crystal; system; method; remark; result
solid-state Dy(C₅H₅)₂Cl; chain structure, space group P212121, 4 formula units per primitive cell; r2SCAN-D4//rev-vdW-DF2; "the same calculation in rev-vdW-DF2 missed its lab check on differences between like compounds; melting and decomposition are ignored; this method overstates metal-organics' vapor pressures, on average over tenfold; a very soft mode may overstate the entropy and pressure"; "log10(p_vap/Pa) at 25 °C -4.5; log10(p_vap/Pa) at 175 °C 2.9; log10(p_vap/Pa) at 225 °C 4.3; log10(p_vap/Pa) at 275 °C 5.5; temperature for a sublimation pressure of 1 Torr 426 K"
solid In2(mmp)2(Me)4; molecular crystal, space group P21/c, 2 formula units per primitive cell; rev-vdW-DF2; "this method missed its lab check on differences between like compounds; melting and decomposition are ignored; this method overstates metal-organics' vapor pressures, on average over tenfold; this functional's sublimation energies depend on the pseudopotentials"; "log10(p_vap/Pa) at 25 °C -2.8; log10(p_vap/Pa) at 75 °C 0.2; log10(p_vap/Pa) at 125 °C 2.3; log10(p_vap/Pa) at 175 °C 4.0; temperature for a sublimation pressure of 1 Torr 393 K"
solid Tl(C12H28NP2S2) (C12H28NP2S2 has SMILES CC(C)P(=S)(N=P([S-])(C(C)C)C(C)C)C(C)C); molecular crystal, sp. gr. P1̄, Z(primitive) = 2; r2SCAN-D4//rev-vdW-DF2; "the same calculation in rev-vdW-DF2 missed its lab check on differences between like compounds; melting and decomposition are ignored; this method overstates metal-organics' vapor pressures, on average over tenfold; the crystal's vibrations may need more k-points"; "log10(p_vap/Pa) at 25 °C -5.8; log10(p_vap/Pa) at 150 °C 1.2; log10(p_vap/Pa) at 200 °C 2.9; log10(p_vap/Pa) at 250 °C 4.3; temperature for a sublimation pressure of 1 Torr 448 K"
solid Co(tBu-amd)2; molecular crystal, space group Aea2, 2 formula units per primitive cell; PBE0-D4//rev-vdW-DF2; "the same calculation in rev-vdW-DF2 missed its lab check on differences between like compounds; melting and decomposition are ignored; this method overstates metal-organics' vapor pressures, on average over tenfold; a very soft mode may overstate the entropy and pressure"; "log10(p_vap/Pa) at 50 °C 3.8; log10(p_vap/Pa) at 100 °C 5.9; log10(p_vap/Pa) at 150 °C 7.5"
solid Fe(C5H4I)(C5H5) (C5H4I has SMILES Ic1cc[cH-]c1); molecular crystal, space group Pc, 4 formula units per primitive cell; r2SCAN-D4//rev-vdW-DF2; "the same calculation in rev-vdW-DF2 missed its lab check on differences between like compounds; melting and decomposition are ignored; this method overstates metal-organics' vapor pressures, on average over tenfold"; "log10(p_vap/Pa) at 25 °C 1.8; log10(p_vap/Pa) at 75 °C 3.7; log10(p_vap/Pa) at 125 °C 5.2; temperature for a sublimation pressure of 1 Torr 305 K"
solid Ba2(C9H19N4)4 (C9H19N4 has SMILES CC(=CC(C)=NN(C)C)[N-]N(C)C); molecular crystal, space group P-1, 1 formula unit per primitive cell; PBE0-D4//rev-vdW-DF2; "the same calculation in rev-vdW-DF2 missed its lab check on differences between like compounds; melting and decomposition are ignored; this method overstates metal-organics' vapor pressures, on average over tenfold; a very soft mode may overstate the entropy and pressure"; "log10(p_vap/Pa) at 25 °C -5.4; log10(p_vap/Pa) at 175 °C 3.6; log10(p_vap/Pa) at 225 °C 5.4; log10(p_vap/Pa) at 275 °C 6.8; temperature for a sublimation pressure of 1 Torr 413 K"
solid Al(hmds)2(C7H13N)H (C7H13N has SMILES C1CN2CCC1CC2); molecular crystal, space group P-1, 2 formula units per primitive cell, hypothetical packing copied from the Ga analogue; PBE0-D4//rev-vdW-DF2; "the same calculation in rev-vdW-DF2 missed its lab check on differences between like compounds; melting and decomposition are ignored; this method overstates metal-organics' vapor pressures, on average over tenfold"; "log10(p_vap/Pa) at 25 °C -4.7; log10(p_vap/Pa) at 200 °C 3.3; log10(p_vap/Pa) at 250 °C 4.5; log10(p_vap/Pa) at 300 °C 5.6; temperature for a sublimation pressure of 1 Torr 436 K"
solid C3H12BN (SMILES [BH3-][NH2+]CCC); molecular crystal, space group P21/c, 4 formula units per primitive cell; r2SCAN-D4//rev-vdW-DF2; "the same calculation in rev-vdW-DF2 missed its lab check on differences between like compounds; melting and decomposition are ignored"; "log10(p_vap/Pa) at 25 °C -0.7; log10(p_vap/Pa) at 75 °C 1.5; log10(p_vap/Pa) at 125 °C 3.1; log10(p_vap/Pa) at 175 °C 4.4; temperature for a sublimation pressure of 1 Torr 366 K"
solid Pd(C8H5F3NO)2 (C8H5F3NO has SMILES [O-]C(=Cc1ccccn1)C(F)(F)F); molecular crystal, sp. gr. P1̄, Z(primitive) = 2; rev-vdW-DF2; "this method missed its lab check on differences between like compounds; melting and decomposition are ignored; this method overstates metal-organics' vapor pressures, on average over tenfold; a very soft mode may overstate the entropy and pressure; this functional's sublimation energies depend on the pseudopotentials"; "log10(p_vap/Pa) at 25 °C -6.9; log10(p_vap/Pa) at 150 °C 0.5; log10(p_vap/Pa) at 200 °C 2.4; log10(p_vap/Pa) at 250 °C 3.8; temperature for a sublimation pressure of 1 Torr 466 K"
solid Mo(dmamp)2(NtBu)2; molecular crystal, space group P1̄, Z = 2 in the primitive cell, hypothetical structure based on the W analogue; rev-vdW-DF2; "this method missed its lab check on differences between like compounds; melting and decomposition are ignored; this method overstates metal-organics' vapor pressures, on average over tenfold; this functional's sublimation energies depend on the pseudopotentials"; "log10(p_vap/Pa) at 25 °C -3.9; log10(p_vap/Pa) at 100 °C 0.5; log10(p_vap/Pa) at 150 °C 2.6; log10(p_vap/Pa) at 200 °C 4.2; temperature for a sublimation pressure of 1 Torr 411 K"